First-principles data

Q: What does harmonic transition-state theory on r2SCAN+rVV10//rev-vdW-DF2 give for the dissociation of adsorbed Al(C2H5)I2 into adsorbed AlI2 and C2H5 on the Al-terminated Al3Ta(110) surface (remark: the same calculation in rev-vdW-DF2 missed its lab check on barriers)?
A: The log₁₀ of the forward rate constant k_f (s⁻¹) at 200 °C is 5.3, the log₁₀ of the forward rate constant k_f (s⁻¹) at 300 °C is 6.6, the log₁₀ of the forward rate constant k_f (s⁻¹) at 400 °C is 7.5, the lg(k_rev/s⁻¹) at 300 °C, site-normalised, unit coverages is 10.4 and the log10 of the reactive sticking coefficient at 300 °C is 0.0.

Task: estimate the harmonic transition-state theory on rev-vdW-DF2 result for the reaction NH3* + I* → NH2* + HI* on Si-terminated hexagonal MoSi2(10-11) (remark: this method missed its lab check on barriers; the surface itself rearranges).
Answer: log10 of the forward rate constant in site⁻¹ s⁻¹ at 200 °C and unit coverages -1.6, log10 of the forward rate constant in site⁻¹ s⁻¹ at 300 °C and unit coverages 1.0 and log10 of the forward rate constant in site⁻¹ s⁻¹ at 400 °C and unit coverages 2.8

Q: What does harmonic transition-state theory on r2SCAN+rVV10//rev-vdW-DF2 give for the reaction Mo((CH3)3CN)2(N(CH3)2)2* + O* → Mo(CH3C(CH2)(CH3)N)((CH3)3CN)(N(CH3)2)2* + OH* on Mo(110) precovered with 9.1 O per nm² (1.75 nm² cell) (remark: the same calculation in rev-vdW-DF2 missed its lab check on clean surfaces' barriers; the layer rearranges into a higher form than its reference, and a lower one may exist; may be too fast, as any rise to the separated fragments isn't counted)?
A: The log10 of the forward rate constant in site⁻¹ s⁻¹ at 200 °C and unit coverages is -5.5, the log10 of the forward rate constant in site⁻¹ s⁻¹ at 300 °C and unit coverages is -2.2 and the log10 of the forward rate constant in site⁻¹ s⁻¹ at 400 °C and unit coverages is 0.1.

Q: What does harmonic transition-state theory on optB88-vdW//rev-vdW-DF2 give for the reaction SiIOC(CH3)(CHC(CH3)(O))* → acac* + SiI* on Si-terminated PtSi(011) (axes b < a < c) (acac: acetylacetonate) (remark: the same calculation in rev-vdW-DF2 missed its lab check on barriers; a much lower path may exist)?
A: The log₁₀ of the forward rate constant k_f (s⁻¹) at 200 °C is -2.5, the log₁₀ of the forward rate constant k_f (s⁻¹) at 300 °C is 0.5, the log₁₀ of the forward rate constant k_f (s⁻¹) at 400 °C is 2.6 and the lg(k_rev/s⁻¹) at 300 °C, site-normalised, unit coverages is 4.2.

Q: What does harmonic transition-state theory on optB88-vdW//rev-vdW-DF2 give for the Al(CH3)2Br* fragmentation step giving Al(CH3)Br* + CH3* on an Al3Sc(111) slab with an Al/Sc mixed termination (remark: the same calculation in rev-vdW-DF2 missed its lab check on barriers)?
A: The log₁₀ of the forward rate constant k_f (s⁻¹) at 200 °C is 7.2, the log₁₀ of the forward rate constant k_f (s⁻¹) at 300 °C is 8.1, the log₁₀ of the forward rate constant k_f (s⁻¹) at 400 °C is 8.7, the lg(k_rev/s⁻¹) at 300 °C, site-normalised, unit coverages is 7.4 and the log10 of the reactive sticking coefficient at 300 °C is 0.0.

Q: What does harmonic transition-state theory on r2SCAN+rVV10//rev-vdW-DF2 give for the reaction cyclo[CCHCHCHCH]* → CHCHCHCHC* on Ru/Si-terminated CsCl-type RuSi(110) (remark: the same calculation in rev-vdW-DF2 missed its lab check on barriers)?
A: The log₁₀ of the forward rate constant k_f (s⁻¹) at 200 °C is -1.0, the log₁₀ of the forward rate constant k_f (s⁻¹) at 300 °C is 1.5 and the log₁₀ of the forward rate constant k_f (s⁻¹) at 400 °C is 3.2.

Task: estimate the harmonic transition-state theory on RPBE//rev-vdW-DF2 result for I transfer from adsorbed Al(N(CH3)2)3I to the Al-terminated Al3Ti(110) surface to leave adsorbed Al(N(CH3)2)3.
Answer: log₁₀ of the forward rate constant k_f (s⁻¹) at 200 °C 9.4, log₁₀ of the forward rate constant k_f (s⁻¹) at 300 °C 10.1, log₁₀ of the forward rate constant k_f (s⁻¹) at 400 °C 10.7 and lg(k_rev/s⁻¹) at 300 °C, site-normalised, unit coverages 2.7

Task: estimate the harmonic transition-state theory on r2SCAN+rVV10//rev-vdW-DF2 result for the reaction Co(EtCp)2* → Co(EtCp)* + (EtCp)* on Al/Co-terminated CoAl(110) (remark: the same calculation in rev-vdW-DF2 missed its lab check on barriers; the energy of spin polarization is rev-vdW-DF2's; DFT didn't follow the whole path; the slab's lower magnetic state isn't used).
Answer: log₁₀ of the forward rate constant k_f (s⁻¹) at 200 °C -0.3, log₁₀ of the forward rate constant k_f (s⁻¹) at 300 °C 2.0, log₁₀ of the forward rate constant k_f (s⁻¹) at 400 °C 3.7, lg(k_rev/s⁻¹) at 300 °C, site-normalised, unit coverages -10.3 and log10 of the reactive sticking coefficient at 300 °C -1.9

Task: estimate the harmonic transition-state theory on RPBE//rev-vdW-DF2 result for the step in which adsorbed RhCl(CO)2 and adsorbed O react to give adsorbed RhCl(CO) and adsorbed CO2 on Rh(111) (remark: the saddle is only one stage's, and another may be higher; a lower path, on which other bonds change too, may exist; DFT didn't follow the whole path).
Answer: log10 of the forward rate constant in site⁻¹ s⁻¹ at 200 °C and unit coverages -2.8, log10 of the forward rate constant in site⁻¹ s⁻¹ at 300 °C and unit coverages 0.1, log10 of the forward rate constant in site⁻¹ s⁻¹ at 400 °C and unit coverages 2.1 and lg(k_rev/s⁻¹) at 300 °C, site-normalised, unit coverages -2.5

Task: estimate the harmonic transition-state theory on rev-vdW-DF2 result for the reaction Ru(C6H6)(chd)* → Ru(chd)* + C6H6* on Ru(0001) precovered with 10.1 H per nm² (1.59 nm² cell, chd: 1,3-cyclohexadiene) (remark: this method missed its lab check on clean surfaces' barriers; the search may have missed a lower arrangement of the layer; the path may rise further; only an estimate, as no saddle converged; may be too fast, as any rise to the separated fragments isn't counted).
Answer: log₁₀ of the forward rate constant k_f (s⁻¹) at 200 °C 4.4, log₁₀ of the forward rate constant k_f (s⁻¹) at 300 °C 5.7 and log₁₀ of the forward rate constant k_f (s⁻¹) at 400 °C 6.6

Task: estimate the harmonic transition-state theory on r2SCAN+rVV10//rev-vdW-DF2 result for the reaction Ti(CH3CH(CH3)O)3* → Ti(CH3CH(CH3)O)2* + CH3CH(CH3)O* on Si-terminated C49-TiSi2(021) (axes a < c < b) (remark: the same calculation in rev-vdW-DF2 missed its lab check on barriers).
Answer: log₁₀ of the forward rate constant k_f (s⁻¹) at 200 °C 7.3, log₁₀ of the forward rate constant k_f (s⁻¹) at 300 °C 8.2 and log₁₀ of the forward rate constant k_f (s⁻¹) at 400 °C 8.9

Q: What does harmonic transition-state theory on RPBE//rev-vdW-DF2 give for the reaction cyclo[CH2CH2CH2CH2CH2]* → cyclo[CH2CH2CH2CH2CH]* + H* on Ir(111) (remark: the reactant is unbound in this method, so this means little)?
A: The log₁₀ of the forward rate constant k_f (s⁻¹) at 200 °C is 5.4, the log₁₀ of the forward rate constant k_f (s⁻¹) at 300 °C is 6.8 and the log₁₀ of the forward rate constant k_f (s⁻¹) at 400 °C is 7.7.

Task: estimate the harmonic transition-state theory on rev-vdW-DF2 result for the bond scission of adsorbed CH3CN that gives CH2CN* and H* on nickel (111) (remark: this method missed its lab check on barriers).
Answer: log₁₀ of the forward rate constant k_f (s⁻¹) at 200 °C 4.5, log₁₀ of the forward rate constant k_f (s⁻¹) at 300 °C 6.0, log₁₀ of the forward rate constant k_f (s⁻¹) at 400 °C 7.0, lg(k_rev/s⁻¹) at 300 °C, site-normalised, unit coverages 7.9 and log10 of the reactive sticking coefficient at 300 °C 0.0

Q: What does harmonic transition-state theory on r2SCAN+rVV10//rev-vdW-DF2 give for the reaction between adsorbed SiH4 and one chlorine adatom giving surface-bound SiH3 and HCl on the Si-terminated (011) face of MnP-structured RhSi (axes chosen so that b < a < c) (remark: the same calculation in rev-vdW-DF2 missed its lab check on barriers)?
A: The log10 of the forward rate constant in site⁻¹ s⁻¹ at 200 °C and unit coverages is -2.8, the log10 of the forward rate constant in site⁻¹ s⁻¹ at 300 °C and unit coverages is 0.1, the log10 of the forward rate constant in site⁻¹ s⁻¹ at 400 °C and unit coverages is 2.1 and the lg(k_rev/s⁻¹) at 300 °C, site-normalised, unit coverages is 2.4.

Task: estimate the harmonic transition-state theory on r2SCAN+rVV10//rev-vdW-DF2 result for the reaction OCH(O)NCHO* → NCHO* + HCOO* on Cu(111) (remark: the same calculation in rev-vdW-DF2 missed its lab check on barriers).
Answer: log₁₀ of the forward rate constant k_f (s⁻¹) at 200 °C 8.2, log₁₀ of the forward rate constant k_f (s⁻¹) at 300 °C 9.1, log₁₀ of the forward rate constant k_f (s⁻¹) at 400 °C 9.8 and lg(k_rev/s⁻¹) at 300 °C, site-normalised, unit coverages 3.1

Task: estimate the harmonic transition-state theory on rev-vdW-DF2 result for CH2C(ads) → CHC(ads) + H(ads) on NiAl(110) with mixed Al/Ni termination (remark: this method missed its lab check on barriers).
Answer: log₁₀ of the forward rate constant k_f (s⁻¹) at 200 °C 4.5, log₁₀ of the forward rate constant k_f (s⁻¹) at 300 °C 5.9, log₁₀ of the forward rate constant k_f (s⁻¹) at 400 °C 7.0 and lg(k_rev/s⁻¹) at 300 °C, site-normalised, unit coverages 6.6

Q: What does harmonic transition-state theory on r2SCAN+rVV10//rev-vdW-DF2 give for C-H bond scission in adsorbed CH to give C* + H* on Ni/Si-terminated NiSi(111) (remark: the same calculation in rev-vdW-DF2 missed its lab check on barriers)?
A: The log₁₀ of the forward rate constant k_f (s⁻¹) at 200 °C is -5.2, the log₁₀ of the forward rate constant k_f (s⁻¹) at 300 °C is -1.9 and the log₁₀ of the forward rate constant k_f (s⁻¹) at 400 °C is 0.4.

Q: What does harmonic transition-state theory on optB88-vdW//rev-vdW-DF2 give for the reaction cyclo[C(C)CHCHCHCH]* → CHCHCHC(C)CH* on Ni-terminated δ-Ni2Si(100) (axes b < a < c) (remark: the same calculation in rev-vdW-DF2 missed its lab check on barriers)?
A: The log₁₀ of the forward rate constant k_f (s⁻¹) at 200 °C is -3.4, the log₁₀ of the forward rate constant k_f (s⁻¹) at 300 °C is -0.5, the log₁₀ of the forward rate constant k_f (s⁻¹) at 400 °C is 1.5 and the lg(k_rev/s⁻¹) at 300 °C is 5.1.

Task: estimate the harmonic transition-state theory on RPBE//rev-vdW-DF2 result for the reaction Ir(CO)* → Ir* + CO* on Al/Ir-terminated IrAl(110).
Answer: log₁₀ of the forward rate constant k_f (s⁻¹) at 200 °C 3.6, log₁₀ of the forward rate constant k_f (s⁻¹) at 300 °C 5.1, log₁₀ of the forward rate constant k_f (s⁻¹) at 400 °C 6.2 and lg(k_rev/s⁻¹) at 300 °C, site-normalised, unit coverages 7.1

Q: What does harmonic transition-state theory on optB88-vdW//rev-vdW-DF2 give for loss of one H atom from adsorbed CH3C(CH2)CH2 to the surface, forming CH3C(CH)CH2* and H*, on Al-terminated RuAl(100) (remark: the same calculation in rev-vdW-DF2 missed its lab check on barriers)?
A: The log₁₀ of the forward rate constant k_f (s⁻¹) at 200 °C is -1.4, the log₁₀ of the forward rate constant k_f (s⁻¹) at 300 °C is 1.2, the log₁₀ of the forward rate constant k_f (s⁻¹) at 400 °C is 3.0 and the lg(k_rev/s⁻¹) at 300 °C, site-normalised, unit coverages is 5.7.

Q: What does harmonic transition-state theory on optB88-vdW//rev-vdW-DF2 give for the reaction TaCp(CO)* → Ta(CO)* + (Cp)* on Si-terminated TaSi2(10-12) (remark: the same calculation in rev-vdW-DF2 missed its lab check on barriers; the surface itself rearranges; the barrier may be too low, as DFT didn't follow the whole path; a much lower path may exist; DFT didn't follow the whole path)?
A: The log₁₀ of the forward rate constant k_f (s⁻¹) at 200 °C is -22.9, the log₁₀ of the forward rate constant k_f (s⁻¹) at 300 °C is -16.5, the log₁₀ of the forward rate constant k_f (s⁻¹) at 400 °C is -12.0 and the lg(k_rev/s⁻¹) at 300 °C, site-normalised, unit coverages is -3.6.

Q: What does harmonic transition-state theory on rev-vdW-DF2 give for loss of one F atom from adsorbed SiClF to the surface, forming SiCl* and F*, on Si-terminated NiSi2(111) (remark: this method missed its lab check on barriers)?
A: The log₁₀ of the forward rate constant k_f (s⁻¹) at 200 °C is 6.0, the log₁₀ of the forward rate constant k_f (s⁻¹) at 300 °C is 7.2, the log₁₀ of the forward rate constant k_f (s⁻¹) at 400 °C is 8.0 and the lg(k_rev/s⁻¹) at 300 °C, site-normalised, unit coverages is 5.3.

Q: What does harmonic transition-state theory on RPBE//rev-vdW-DF2 give for the reaction Cu(hfac)(vtms)* → Cu(CF3C(O)CC(CF3)O)(vtms)* + H* on Al-terminated θ-CuAl2(001) (hfac: hexafluoroacetylacetonate, vtms: vinyltrimethylsilane, SiC5H12) (remark: it probably has a faster way to split)?
A: The log₁₀ of the forward rate constant k_f (s⁻¹) at 200 °C is -8.1, the log₁₀ of the forward rate constant k_f (s⁻¹) at 300 °C is -4.4, the log₁₀ of the forward rate constant k_f (s⁻¹) at 400 °C is -1.8, the lg(k_rev/s⁻¹) at 300 °C, site-normalised, unit coverages is 0.2 and the log10 of the reactive sticking coefficient at 300 °C is -13.2.

Task: estimate the harmonic transition-state theory on RPBE//rev-vdW-DF2 result for the step in which adsorbed CH2CCH and adsorbed O react to give adsorbed CHCCH and adsorbed OH on W(110).
Answer: log10 of the forward rate constant in site⁻¹ s⁻¹ at 200 °C and unit coverages -5.3, log10 of the forward rate constant in site⁻¹ s⁻¹ at 300 °C and unit coverages -2.1, log10 of the forward rate constant in site⁻¹ s⁻¹ at 400 °C and unit coverages 0.2 and lg(k_rev/s⁻¹) at 300 °C, site-normalised, unit coverages 8.1